Simulation summary

Calculations on dissociative electron attachment to gas-phase IrO yielding O⁻ and Ir with PBE0-D3(BJ)//ωB97X-D3(BJ) (remark: not checked against measurements; includes a large, rough spin-orbit shift; a ground state's spin is unsure) yield a thermochemical threshold at 0 K of 3.20 eV. With transition-state theory on ωB97M-V//r2SCAN+rVV10, we obtain for H2O adsorbed on a full inhibitor layer of ethanol (bound by EtOH + OH* → C2H5O* + H2O; 5.4 per nm²) on amorphous Al2O3 surface bearing 7.2 OH groups per nm² (1.11 nm² cell) (remark: r2SCAN+rVV10 missed its lab check on layers' densities and losses; one patch of a glass that a learned potential made; the reference surface relaxed to a lower form; the slab has a lower form) an Arrhenius parameter Ea of molecular desorption at 250 °C of 0.73 eV, a log10 of the first-order rate constant for molecular desorption in s⁻¹ at 150 °C of 7.4, a log10 of the first-order rate constant for molecular desorption in s⁻¹ at 250 °C of 9.1, a log10 of the first-order rate constant for molecular desorption in s⁻¹ at 350 °C of 10.2 and a log10 of the first-order rate constant for molecular desorption in s⁻¹ at 450 °C of 11.0. Calculations on an O atom (bonded to 1 Ga and 2 Zn at 1.85 to 2.00 Å) in a-InGaZnO (In:Ga:Zn = 2:2:1) (defect-free, quenched sample 7) with DFT-r2SCAN (remark: such values missed their lab check; a learned potential made the glass) yield a ¹⁷O NMR quadrupolar coupling parameter C_Q of 3.38 MHz and an EFG asymmetry parameter η of 0.56. Calculations on the gas-phase reaction BiH2(NHtBu) → BiH2 + NHtBu with a collision-limit estimate on ωB97M-V//PBE0-D3(BJ) (remark: not checked against measurements) yield an upper-bound log10 k(p→∞) at 200 °C, with k in s⁻¹ of -1.8, an upper-bound log10 k(p→∞) at 300 °C, with k in s⁻¹ of 1.8 and an upper-bound log10 k(p→∞) at 400 °C, with k in s⁻¹ of 4.3. With ωB97X-D3(BJ), we obtain for gaseous OsS3⁺ (doublet, cation of: osmium trisulfide) a harmonic wave number ν̃ of vibration 1 of 6 in order of increasing energy of 145 cm-1, a harmonic wave number ν̃ of vibration 2 of 6 in order of increasing energy of 189 cm-1, a harmonic wave number ν̃ of vibration 3 of 6 in order of increasing energy of 190 cm-1, a harmonic wave number ν̃ of vibration 4 of 6 in order of increasing energy of 574 cm-1, a harmonic wave number ν̃ of vibration 5 of 6 in order of increasing energy of 574 cm-1 and a harmonic wave number ν̃ of vibration 6 of 6 in order of increasing energy of 603 cm-1. Calculations on the reaction O-H* + HfI4 → O-HfI3* + HI on amorphous SiO2 surface bearing 4.1 OH groups per nm² (1.45 nm² cell) with optB88-vdW//r2SCAN+rVV10 (remark: r2SCAN+rVV10 missed its lab check on barriers; one patch of a glass that a learned potential made; the slab has a lower form) yield a ΔETS (vs. separated reactants) of -0.86 eV. Calculations on the gas-phase dissociative ionization e⁻ + ZrF2(NH2) → ZrF(NH2)⁺ + F + 2 e⁻ with B2GP-PLYP-D3(BJ)//ωB97X-D3(BJ) (remark: not checked against measurements) yield a thermochemical threshold at 0 K of 13.51 eV. Calculations on interstitial carbon diffusion in monoclinic hafnia (path: the lowest for long-range travel within one plane, charge -2) with DFT-r2SCAN (remark: a rival form or path lies close; not checked against measurements) yield a migration energy Em at ΔV/V0 = -1.5% (hydrostatic) of 2.114 eV, a migration energy Em at ΔV/V0 = +1.5% (hydrostatic) of 2.125 eV, an Em at +2% biaxial (001) in-plane strain of 2.219 eV, an Em under [100] uniaxial stress at -1% strain of 2.038 eV and an Em under [100] uniaxial stress at +1% strain of 2.151 eV. With r2SCAN+rVV10, we obtain for free-standing 1T-HfS2 monolayer with Si at the Hf site a favored charge state with the Fermi energy at the gap centre of 0.00 e. Calculations on the reaction Mo(C6H6)2* → Mo(C6H6)* + C6H6* on Mo(110) precovered with 11.4 H per nm² (1.75 nm² cell) with harmonic transition-state theory on optB88-vdW//rev-vdW-DF2 (remark: the same calculation in rev-vdW-DF2 missed its lab check on clean surfaces' barriers; DFT didn't follow the whole path; may be too fast, as any rise to the separated fragments isn't counted) yield a log10(kf/s⁻¹) at 200 °C of 1.0, a log10(kf/s⁻¹) at 300 °C of 2.9 and a log10(kf/s⁻¹) at 400 °C of 4.3. Calculations on the reaction HfCp(NMe2)3 → C11H22HfN3* + H* (by C-H scission; HfCp(NMe2)3 = (cyclopentadienyl)tris(dimethylamido)hafnium) at a full inhibitor layer of methanethiol (bound by MeSH → CH3S* + ½ H2; 6.3 per nm²) on clean Ru(0001) (1.57 nm² cell, gas at 10 Pa) with transition-state theory on rev-vdW-DF2//r2SCAN+rVV10 (remark: not checked against measurements; a product has no bond to the surface, and might desorb; an unconfirmed saddle; the inhibitors move aside, over an unknown barrier; with estimated vibrations) yield a log10 of the backward rate constant (s⁻¹) at 250 °C of 9.5. With harmonic transition-state theory on RPBE//rev-vdW-DF2, we obtain for the NH3 + O → NH2 + OH reaction with all species adsorbed on Rh(111) a 300 °C reverse rate constant per site at unit coverages, log10(k/s⁻¹) of 9.2.